Simulation summary

Si(001)/nitrided SiO2/HfO2 stack, model's 24 O atoms bonded to two Si in the amorphous SiO2 on the channel's lower face in a stack; PBEsol on HSE06 geometries (remark: atoms' shifts narrowly missed their lab check; one small model of the interface; includes this model's interface dipole); mean O 1s core-electron binding energy (CEBE) shift in the initial-state picture, relative to the mean CEBE inside the amorphous SiO2 atop the channel: 0.18 eV; min. ΔEB(O 1s) (initial state, relative to mean EB inside amorphous SiO2 on the channel top surface): -0.27 eV; highest O 1s binding-energy shift in the initial-state approximation, referenced to the average inside the amorphous SiO2 on top of the channel: 0.60 eV
shorted metal-ferroelectric-metal structure of Pca2_1 Hf0.5Zr0.5O2(111) with Ru(0001) as top and bottom electrodes, 6 cation planes thick, ordered alloy, hcp Ru strained to fit the film, abrupt single-domain model, polarization counted from cubic fluorite, with Nb in place of all the outermost cations and 1/2 O added for each outermost cation at its top interface, polarized toward the top interface, at the interface that the polarization points toward; r2SCAN+rVV10 (remark: not checked against measurements; the film became distorted at an interface; the film reconstructed here); interlayer spacing between the last cation layer of the film and the first electrode layer: 2.81 Å; out-of-plane buckling of the electrode's atomic layer adjacent to the film: 0.17 Å; electrode Bader charge (half nearest the interface): 1.48 e/nm²; average Bader charge per O atom in the film's outermost O layer: -1.15 e; maximum O–cation rumpling at the film's termination (positive for O outward): 0.96 Å
pair of neutral Au and Tl atoms in vacuum, lowest electronic state found, unrestricted calculation; scalar-relativistic Hartree-Fock (remark: unlike r2SCAN's); difference between the numbers of majority- and minority-spin electrons at 0.5 Å: 2; difference between the numbers of majority- and minority-spin electrons at 1.6 Å: 2
CuAu-I ordered In0.5Ga0.5As, H_{i}-H_{i} pair, In and Ga in alternate (001) planes (the real alloy is mostly random), charge 0, atom: As with 2 Ga at 2.46 to 2.51 Å and 2 In at 2.65 Å, 2.6 Å from the defect; DFT-r2SCAN; ground-state Bader charge of As: -0.67 e; Bader charge difference Δq of As (defective minus pristine crystal): 0.02 e